[optB86b-vdW] parallel bilayer of CdI2-type ZnCl2 on HfS2 in AbC BcA stacking, site order bottom to top, uppercase = anion, coherently strained layers (remark: not checked against measurements): calculated electronic band gap = 1.07 eV
[optB88-vdW//rev-vdW-DF2] the reaction Si2H6* → 2 SiH3* on Ru(10-15) precovered with 8.9 O per nm², 1.35 nm² cell (remark: not checked against measurements; it may split as it lands; the layer rearranges into a higher form than its reference, and a lower one may exist; the search may have missed a lower arrangement of the layer): ΔE_rxn (species adsorbed separately) = -2.29 eV
[r²SCAN+rVV10] β-Si3N4(0001) with a mixed termination of 6.0 OH nm⁻² and 6.0 NH nm⁻², etch step (*N)2(*NH)Si(OH) + H2O(g) + H2O(g) → (*N)2Si(OH)2···*NH2 + H2O(g) (H2O adding across the Si-N back bond (to *NH), with a second H2O as the proton's relay), in-plane cell area of 1.50 nm² (remark: one edge is a state of the slab's back; the surface is metastable, as it has a lower form): highest occupied level of the slab relative to the vacuum level before reaction = -6.62 eV, slab LUMO energy vs. vacuum before the reaction step = -1.99 eV, position of the slab's highest occupied electronic level after the step and loss of any gaseous product (vacuum level set to zero) = -6.14 eV
[DFT-r2SCAN] C1 (CaF2-type) CoSi2 with Ti substituted on Co sites at the Σ11 (113)[1-10] symmetric tilt grain boundary, on the most open Co site of the GB, 1 solute/0.94 nm² (remark: not checked against measurements): segregation energy from its most stable form, off the lattice sites beside an empty Co site, in bulk CoSi2 (negative if bound) = -0.74 eV
[r²SCAN ΔSCF on r²SCAN+rVV10 geometries] pristine cobalt (0001) substrate, surface Co atom (bonded to 9 Co, and to Mg of the adsorbate; 0.1 Å below the adsorbate-free surface's top heavy atom; one of 3 alike) beside intact adsorbed MgCp2, adsorbed at an areal density of 1.19/nm² (remark: its lab check passed, but had no case like this; partly dissociated, with a bond stretched by over 18%; at best metastable, as a reacted form is lower; about the mean of a spin-split line): Co 2p3/2 binding energy shift relative to the substrate peak = -0.06 eV, initial-state part of BE(Co 2p3/2) − BE(substrate Co 2p3/2) = -0.08 eV, ΔBE_final(Co 2p3/2) vs. substrate peak = 0.02 eV
[r²SCAN+rVV10] 3-atom Zn cluster on the Cu(100) surface, most stable structure that is 3D or stands on the surface: d_min(Zn-Zn) in the cluster = 2.56 Å, minimum distance to surface Cu atoms = 2.42 Å, Bader net charge on the supported cluster (positive = electron-deficient) = 0.27 e, sum of the Hirshfeld spin moments of the cluster atoms = 0.0 Bohr magnetons, adhesion energy from a single-point free-cluster reference at the supported geometry (positive if bound) = 3.78 eV
[r²SCAN+rVV10] planar-constrained hexagonal h-ZnS with 4.17% of the cations replaced by Cd, zero stress, one Zn46Cd2S48 special quasirandom structure (SQS): volume/cation = 39.37 Å³, c-to-a ratio = 1.469
[LAK on r²SCAN geometries] a-GaZnO (Ga:Zn = 1:5), Zn atom (bonded to 4 O at 1.93 to 2.12 Å) (the higher in coupling of 2 such), sample 5, generated by quenching, no defect introduced (remark: such values missed their lab check; a learned potential made the glass): zinc-67 quadrupolar coupling C_Q = 28.2 MHz
[DFT-HSE06] θ-alumina, Mg_Al–Mg_Al pair, most stable geometry for each charge state (remark: the supercell may bias an open shell's anisotropy; not checked against measurements): P_min (q = 0), lowest principal value of the elastic dipole tensor Pij (P > 0 for expansion) = 11.4 eV, intermediate eigenvalue of the elastic dipole tensor in charge state 0 (positive for lattice expansion) = 15.6 eV, largest principal value of the elastic dipole tensor in charge state 0 (positive for lattice expansion) = 20.3 eV
[DFT-PBEsol] H diffusion along the Σ3(111)[1-10] symmetric tilt GB in fcc Al (remark: the same calculation in r2SCAN missed its lab check): segregation energy referenced to the solute's lowest-energy site in bulk Al (negative values favor segregation) = -0.05 eV
[r²SCAN+rVV10] O-deficient antipolar orthorhombic (Pbca) ZrO2 with 3.12% of the O sites vacant, uncompensated, in-plane lattice fixed to that of the (111)-oriented polar phase under +2% biaxial strain, own lowest-energy orientation, Zr32O62 supercell: average AIM (Bader) charge of Zr = 2.61 e, average AIM (Bader) charge of O = -1.35 e
[r²SCAN ΔSCF on r²SCAN+rVV10 geometries] La2O3(0001) (hexagonal, hydroxylated, 10.0 OH/nm²), Ta atom (in C12H29N3Ta; bonded to 3 N, and to 2 O of the surface) of the adsorbed product of the step O-H* + Ta(NtBu)(NEt2)3 → O-Ta(NtBu)(NEt2)2* + HNEt2, adsorbed at an areal density of 0.83/nm² (remark: not checked against measurements; one of several forms of this termination; the surface is metastable, as it has a lower form; the product may have lower forms; a little less sure, as it converged slowly; less sure for a transition metal in a compound): core-level Ta 4f7/2 binding-energy shift (relative to Ta bonded to 4 N in gaseous Ta(NtBu)(NEt2)3) = -1.07 eV, final-state (screening) part of the Ta 4f7/2 shift (relative to Ta bonded to 4 N in gaseous Ta(NtBu)(NEt2)3) = -0.77 eV
[PBEsol ΔSCF on r²SCAN+rVV10 geometries] F-covered AlN(0001) (3 F per 4 topmost Al), surface Al atom (bonded to 3 N, and to Cl of the adsorbate; 1.8 Å below the adsorbate-free surface's top heavy atom) beside intact adsorbed AlMe2Cl, adsorbed at an areal density of 1.00/nm² (remark: its lab check passed, but had no case like this; the slab has an unscreened polarization field; the slab's own field lowers the top's lines by roughly 0.55 eV against the substrate's; at best metastable, as a reacted form is lower; a bond of the surface opens): Al 2p3/2 binding energy shift relative to the substrate peak = 0.30 eV
[r²SCAN+rVV10//rev-vdW-DF2] reaction Ni(tmeda)Cl2* → Ni(tmeda)Cl* + Cl* on Al/Ni-terminated NiAl(110) precovered with 5.5 C2H5 per nm², 1.64 nm² cell, tmeda: tetramethylethylenediamine (remark: the same calculation in rev-vdW-DF2 missed its lab check on clean surfaces' barriers; the layer has a lower arrangement that the search missed; the saddle has no imaginary mode on a rigid slab; the layer rearranges into a higher form than its reference, and a lower one may exist; the search may have missed a lower arrangement of the layer; any barrier to entering the layer is left out; may be bound too weakly, as this method favours another spin): Ea,app (from the gas-phase reactant) = -0.20 eV
[rev-vdW-DF2] bilayer of WSSe (S-W-Se from the bottom) over WSSe (Se-W-S from the bottom) along the sliding path from AbA BcB to AbA CaC, -4% in-plane biaxial strain, sites labeled bottom to top, uppercase for anions and lowercase for cations (remark: the same calculation in r2SCAN+rVV10 missed its lab check; sensitive to the choice of valence shells): width of a shear stacking boundary according to the Frenkel-Kontorova model = 4.72 nm
[DFT-r2SCAN] amorphous oxide with a metal composition of In:Ga:Zn = 3:2:1, O atom (bonded to 1 In, 1 Ga and 1 Zn; 3.94 Å from the defect) at an O vacancy holding one H (charge -1; as H on metal; the missing O was bonded to 3 In; nearest metals In at 1.9 Å, In at 2.0 Å, In at 2.4 Å, In at 3.0 Å and Ga at 3.5 Å) (remark: such values missed their lab check; a learned potential made the glass; metals trap two of the electrons, and in HSE06 such forms are almost never as stable as charge +1): oxygen-17 quadrupolar coupling C_Q = 4.58 MHz, asymmetry parameter of the nuclear quadrupole interaction = 0.26